[detailed balance with unit sticking on RPBE//rev-vdW-DF2] BH2OC(CH3)(CHC(CH3)(O)) adsorbed on Mo(111) (remark: the same calculation in rev-vdW-DF2 missed its lab check on binding energies): log10(k_des/s⁻¹) at 200 °C = 5.6, log10(k_des/s⁻¹) at 300 °C = 7.9, log10(k_des/s⁻¹) at 400 °C = 9.5
[detailed balance with unit sticking on RPBE//rev-vdW-DF2] MoOBr(ads) on Si-terminated MoSi2(112), tetragonal phase (remark: the same calculation in rev-vdW-DF2 missed its lab check on binding energies): log10(k_des/s⁻¹) at 200 °C = -29.4, log10(k_des/s⁻¹) at 300 °C = -21.0, log10(k_des/s⁻¹) at 400 °C = -15.2
[detailed balance with unit sticking on rev-vdW-DF2] chd adsorbed on Ru(10-11), chd: 1,3-cyclohexadiene (remark: this method missed its lab check on binding energies; some starts fell apart, so it may be short-lived): log10(k_des/s⁻¹) at 200 °C = -10.9, log10(k_des/s⁻¹) at 300 °C = -5.8, log10(k_des/s⁻¹) at 400 °C = -2.2